{"formula": "HfF4 (-111) surface", "case": "reaction HfCl* + F* + SiCl4(g) → HfCl2* + SiFCl3(g) at a top Hf atom (originally bonded to 6 F), 1.78 nm² cell", "xc": "RPBE//r²SCAN+rVV10", "remark": "not checked against measurements", "reaction energy of the ligand's uptake [eV]": -0.13}
{"formula": "GaF3(01-12) (5-fold-coordinated site)", "case": "reaction GaBr2* + F* + SiBr4(g) → GaBr3* + SiFBr3(g) at a top Ga atom (originally bonded to 5 F), 2.01 nm² cell", "xc": "rev-vdW-DF2//r²SCAN+rVV10", "remark": "not checked against measurements; a state may be metastable", "reaction energy of the ligand's uptake [eV]": 0.05}